Computed values

We ran r2SCAN-D4//ωB97X-D3(BJ) on gaseous GeH3(hmds) (name: (bis(trimethylsilyl)amino)germane) (remark: not checked against measurements) and found that its vertical ionization energy is 8.10 eV and its adiabatic ionization energy is 7.74 eV.
When a Mo atom (in Cl2MoO2; bonded to 2 O and 2 Cl, and to 2 O of the surface) of reacted MoO2Cl2 (split into Cl2MoO (on O) and O (on Si)) on Si(111) with OH chemisorbed on all top-layer Si atoms, one per atom (coverage 0.87 × 10¹⁴ cm⁻²) is calculated with r2SCAN ΔSCF on r2SCAN+rVV10 geometries (remark: not checked against measurements; an idealized termination; other products may be lower; less sure for a transition metal in a compound), the initial-state part of the Mo 3d5/2 shift (relative to Mo bonded to 2 O and 2 Cl in gaseous MoO2Cl2) is -3.22 eV.
We ran r2SCAN on r2SCAN+rVV10 geometries on a Si atom (in Cl4Si2; bonded to 2 Cl and Si, and to O of the surface; Si-Cl 2.04 Å, Si-Si 2.36 Å, Si-surface O 1.60 Å) of reacted Si2Cl6 (split into Cl4Si2 (on O) and 2 × Cl (on Ga)) on bare β-Ga2O3 (010) surface (coverage 0.73 × 10¹⁴ cm⁻²) (remark: the surface is metastable, as it has a lower form; other products may be lower) and found that its Bader charge of Si (ground state) is 2.56 e, its Bader charge of Si (with the core hole, counting its charge) is 1.73 e and its adsorbate's gain of Bader electrons with the core hole (which overstates the charge transfer) is 0.33.
We ran PBEsol on the band of the symmetric C-H stretch of CH3 bonded to Zn (one mode per cell) at the reacting site after the step Zn(CH3)2(g) + H* → ZnCH3* + CH4(g) (at a surface P atom; with one H on each dimer) on H-covered (2×2)-In0.5Ga0.5P(001) (computational cell 1.3 nm² in area) (remark: not checked against measurements; the product may have lower forms; rough, from few k-points) and found that its infrared intensity (per cell, summed over both in-plane directions) is 1.0 km/mol.